Within scalar-relativistic LDA, an isolated pair of neutral Mg and Cs atoms (lowest electronic state found, relative to the separate atoms) (remark: not checked against measurements) is found to have an interaction energy at a separation of 1.8 Å of 9.998 eV, an interaction energy at a separation of 2 Å of 5.790 eV, an interaction energy at a separation of 2.2 Å of 3.510 eV, an interaction energy at a separation of 2.4 Å of 2.189 eV, an interaction energy at a separation of 2.6 Å of 1.385 eV and an interaction energy at a separation of 2.8 Å of 0.892 eV.
an isolated pair of neutral Se and Cd atoms (lowest electronic state found, relative to the separate atoms) was studied in scalar-relativistic PBE0 (remark: not checked against measurements), where its interaction energy at a separation of 0.7 Å equals 789.9 eV, its interaction energy at a separation of 0.8 Å equals 486.4 eV, its interaction energy at a separation of 0.9 Å equals 297.5 eV, its interaction energy at a separation of 1 Å equals 182.0 eV, its interaction energy at a separation of 1.1 Å equals 113.0 eV and its interaction energy at a separation of 1.2 Å equals 71.40 eV.
Within scalar-relativistic MP2, an isolated system of one neutral cobalt atom and one neutral yttrium atom (lowest state found, referenced to the free atoms) (remark: not checked against measurements; far from CCSD(T), as second order isn't enough) is found to have an interaction energy at a separation of 1.2 Å of 29.15 eV, an interaction energy at a separation of 1.8 Å of -7.594 eV and an interaction energy at a separation of 2 Å of -7.044 eV.
Within scalar-relativistic PBE0, an isolated pair of neutral Al and Cs atoms (lowest electronic state found, relative to the separate atoms) (remark: not checked against measurements) is found to have an interaction energy at a separation of 1.2 Å of 70.91 eV, an interaction energy at a separation of 1.3 Å of 51.05 eV, an interaction energy at a separation of 1.4 Å of 36.54 eV, an interaction energy at a separation of 1.5 Å of 26.02 eV, an interaction energy at a separation of 1.6 Å of 18.48 eV and an interaction energy at a separation of 1.8 Å of 9.293 eV.
Within scalar-relativistic ωB97M-V, an isolated system of one neutral zinc atom and one neutral tungsten atom (lowest state found, referenced to the free atoms) (remark: not checked against measurements) is found to have an interaction energy at a separation of 0.35 Å of 7795.9 eV, an interaction energy at a separation of 0.4 Å of 5257.1 eV, an interaction energy at a separation of 0.45 Å of 3676.7 eV, an interaction energy at a separation of 0.5 Å of 2640.3 eV, an interaction energy at a separation of 0.6 Å of 1407.4 eV and an interaction energy at a separation of 0.7 Å of 763.8 eV.
Within scalar-relativistic ωB97M-V, an isolated system of one neutral titanium atom and one neutral osmium atom (lowest state found, referenced to the free atoms) (remark: not checked against measurements; lacks spin-orbit coupling, which matters here) is found to have an interaction energy at a separation of 1.6 Å of -0.300 eV and an interaction energy at a separation of 1.8 Å of -2.824 eV.
Within scalar-relativistic r2SCAN, an isolated system of one neutral manganese atom and one neutral iridium atom (lowest state found, referenced to the free atoms) (remark: not checked against measurements) is found to have an interaction energy at a separation of 0.3 Å of 10567.8 eV, an interaction energy at a separation of 0.35 Å of 7013.1 eV, an interaction energy at a separation of 0.4 Å of 4753.2 eV, an interaction energy at a separation of 0.45 Å of 3321.5 eV, an interaction energy at a separation of 0.5 Å of 2387.2 eV and an interaction energy at a separation of 0.6 Å of 1295.2 eV.
Within scalar-relativistic ωB97M-V, an isolated system of one neutral neon atom and one neutral titanium atom (lowest state found, referenced to the free atoms) (remark: not checked against measurements) is found to have an interaction energy at a separation of 0.9 Å of 69.12 eV, an interaction energy at a separation of 1 Å of 46.48 eV, an interaction energy at a separation of 1.1 Å of 30.83 eV, an interaction energy at a separation of 1.2 Å of 20.09 eV, an interaction energy at a separation of 1.3 Å of 12.98 eV and an interaction energy at a separation of 1.4 Å of 8.399 eV.
an isolated pair of neutral Fe and Hf atoms (lowest electronic state found, relative to the separate atoms) was studied in scalar-relativistic CCSD(T) (remark: not checked against measurements; lacks spin-orbit coupling, which matters here; less sure, as one determinant describes the pair poorly), where its interaction energy at a separation of 1.1 Å equals 67.91 eV, its interaction energy at a separation of 1.2 Å equals 38.23 eV, its interaction energy at a separation of 1.3 Å equals 20.50 eV, its interaction energy at a separation of 1.5 Å equals 4.309 eV and its interaction energy at a separation of 1.8 Å equals -1.442 eV.
Within scalar-relativistic CCSD(T), an isolated pair of neutral P and Cu atoms (lowest electronic state found, relative to the separate atoms) (remark: not checked against measurements) is found to have an interaction energy at a separation of 0.5 Å of 838.7 eV, an interaction energy at a separation of 0.6 Å of 486.5 eV, an interaction energy at a separation of 0.7 Å of 275.5 eV, an interaction energy at a separation of 0.8 Å of 156.3 eV, an interaction energy at a separation of 0.9 Å of 92.01 eV and an interaction energy at a separation of 1 Å of 56.24 eV.
Within scalar-relativistic PBE0, a pair of neutral V atoms in vacuum (lowest state found, referenced to the free atoms) (remark: not checked against measurements) is found to have an interaction energy at a separation of 0.2 Å of 9951.0 eV, an interaction energy at a separation of 0.25 Å of 6178.4 eV, an interaction energy at a separation of 0.3 Å of 3975.6 eV, an interaction energy at a separation of 0.35 Å of 2656.3 eV, an interaction energy at a separation of 0.4 Å of 1849.7 eV and an interaction energy at a separation of 0.45 Å of 1339.8 eV.
Within scalar-relativistic r2SCAN, an isolated system of one neutral tellurium atom and one neutral rhenium atom (lowest state found, referenced to the free atoms) (remark: not checked against measurements; lacks spin-orbit coupling, which matters here) is found to have an interaction energy at a separation of 1.1 Å of 198.8 eV, an interaction energy at a separation of 1.2 Å of 129.9 eV, an interaction energy at a separation of 1.3 Å of 85.57 eV, an interaction energy at a separation of 1.4 Å of 56.21 eV, an interaction energy at a separation of 1.5 Å of 36.28 eV and an interaction energy at a separation of 1.6 Å of 22.48 eV.
an isolated pair of neutral Ga and Ge atoms (lowest electronic state found, relative to the separate atoms) was studied in scalar-relativistic r2SCAN (remark: not checked against measurements), where its interaction energy at a separation of 0.25 Å equals 10109.6 eV, its interaction energy at a separation of 0.3 Å equals 6670.6 eV, its interaction energy at a separation of 0.35 Å equals 4404.9 eV, its interaction energy at a separation of 0.4 Å equals 3006.8 eV, its interaction energy at a separation of 0.45 Å equals 2139.5 eV and its interaction energy at a separation of 0.5 Å equals 1564.4 eV.
an isolated system of one neutral gallium atom and one neutral antimony atom (lowest state found, referenced to the free atoms) was studied in scalar-relativistic LDA (remark: not checked against measurements), where its interaction energy at a separation of 1.3 Å equals 40.73 eV, its interaction energy at a separation of 1.4 Å equals 25.56 eV, its interaction energy at a separation of 1.5 Å equals 15.71 eV, its interaction energy at a separation of 1.6 Å equals 9.217 eV, its interaction energy at a separation of 1.8 Å equals 2.116 eV and its interaction energy at a separation of 2 Å equals -0.810 eV.
an isolated system of one neutral helium atom and one neutral zirconium atom (lowest state found, referenced to the free atoms) was studied in scalar-relativistic PBE0 (remark: not checked against measurements), where its interaction energy at a separation of 1.3 Å equals 5.654 eV, its interaction energy at a separation of 1.4 Å equals 3.567 eV, its interaction energy at a separation of 1.5 Å equals 2.182 eV, its interaction energy at a separation of 1.6 Å equals 1.310 eV, its interaction energy at a separation of 1.8 Å equals 0.456 eV and its interaction energy at a separation of 2 Å equals 0.170 eV.
Within scalar-relativistic r2SCAN, an isolated system of one neutral titanium atom and one neutral ruthenium atom (lowest state found, referenced to the free atoms) (remark: not checked against measurements; r2SCAN's free Ti atom has a configuration that isn't the lowest in CCSD(T)) is found to have an interaction energy at a separation of 1.5 Å of -0.453 eV and an interaction energy at a separation of 1.6 Å of -3.277 eV.
an isolated system of one neutral xenon atom and one neutral tantalum atom (lowest state found, referenced to the free atoms) was studied in scalar-relativistic CCSD(T) (remark: not checked against measurements; lacks spin-orbit coupling, which matters here), where its interaction energy at a separation of 3.25 Å equals 0.077 eV and its interaction energy at a separation of 3.5 Å equals 0.017 eV.
Within scalar-relativistic ωB97M-V, an isolated system of one neutral krypton atom and one neutral niobium atom (lowest state found, referenced to the free atoms) (remark: not checked against measurements) is found to have an interaction energy at a separation of 1.3 Å of 60.00 eV, an interaction energy at a separation of 1.4 Å of 40.78 eV, an interaction energy at a separation of 1.5 Å of 27.84 eV, an interaction energy at a separation of 1.6 Å of 19.05 eV, an interaction energy at a separation of 1.8 Å of 8.924 eV and an interaction energy at a separation of 2 Å of 3.944 eV.
Within scalar-relativistic MP2, an isolated pair of neutral Ar and Pt atoms (lowest electronic state found, relative to the separate atoms) (remark: not checked against measurements; lacks spin-orbit coupling, which matters here) is found to have an interaction energy at a separation of 1 Å of 140.6 eV, an interaction energy at a separation of 1.1 Å of 88.20 eV, an interaction energy at a separation of 1.2 Å of 55.92 eV, an interaction energy at a separation of 1.3 Å of 35.41 eV, an interaction energy at a separation of 1.4 Å of 22.13 eV and an interaction energy at a separation of 1.5 Å of 13.52 eV.
an isolated system of one neutral magnesium atom and one neutral manganese atom (lowest state found, referenced to the free atoms) was studied in scalar-relativistic LDA (remark: not checked against measurements), where its interaction energy at a separation of 0.45 Å equals 836.8 eV, its interaction energy at a separation of 0.5 Å equals 611.6 eV, its interaction energy at a separation of 0.6 Å equals 352.9 eV, its interaction energy at a separation of 0.7 Å equals 221.0 eV, its interaction energy at a separation of 0.8 Å equals 143.3 eV and its interaction energy at a separation of 0.9 Å equals 92.04 eV.
Within scalar-relativistic CCSD(T), an isolated system of one neutral zirconium atom and one neutral xenon atom (lowest state found, referenced to the free atoms) (remark: not checked against measurements) is found to have an interaction energy at a separation of 1.4 Å of 66.42 eV, an interaction energy at a separation of 1.5 Å of 46.42 eV, an interaction energy at a separation of 1.6 Å of 32.65 eV, an interaction energy at a separation of 1.8 Å of 16.36 eV, an interaction energy at a separation of 2 Å of 8.055 eV and an interaction energy at a separation of 2.2 Å of 3.966 eV.
Within scalar-relativistic CCSD(T), an isolated system of one neutral technetium atom and one neutral bismuth atom (lowest state found, referenced to the free atoms) (remark: not checked against measurements; lacks spin-orbit coupling, which matters here) is found to have an interaction energy at a separation of 1.2 Å of 134.4 eV, an interaction energy at a separation of 1.3 Å of 89.50 eV, an interaction energy at a separation of 1.4 Å of 59.51 eV, an interaction energy at a separation of 1.5 Å of 39.95 eV, an interaction energy at a separation of 1.8 Å of 9.835 eV and an interaction energy at a separation of 2 Å of 2.491 eV.
Within scalar-relativistic LDA, an isolated system of one neutral indium atom and one neutral tin atom (lowest state found, referenced to the free atoms) (remark: not checked against measurements) is found to have an interaction energy at a separation of 0.8 Å of 682.4 eV, an interaction energy at a separation of 0.9 Å of 433.3 eV, an interaction energy at a separation of 1 Å of 278.3 eV, an interaction energy at a separation of 1.1 Å of 178.2 eV, an interaction energy at a separation of 1.2 Å of 113.8 eV and an interaction energy at a separation of 1.3 Å of 72.60 eV.
an isolated system of one neutral helium atom and one neutral strontium atom (lowest state found, referenced to the free atoms) was studied in scalar-relativistic LDA (remark: not checked against measurements), where its interaction energy at a separation of 0.7 Å equals 77.57 eV, its interaction energy at a separation of 0.8 Å equals 51.00 eV, its interaction energy at a separation of 0.9 Å equals 34.81 eV, its interaction energy at a separation of 1 Å equals 24.24 eV, its interaction energy at a separation of 1.1 Å equals 16.99 eV and its interaction energy at a separation of 1.2 Å equals 11.90 eV.